Q: What does r²SCAN+D3(BJ) give for Pb4H6Cl10Si4 (space group No. 2) (-1.2% axial strain in the [100] direction)?
A: The longest distance from Pb to its first shell of neighbours is 1.777 Å and the mean transverse strain is 0.136 %.

Q: What does GGA-PBEsol give for Cr7Te8 (space group No. 12)?
A: The mean distance from the Te site to its first shell of neighbours is 2.748 Å.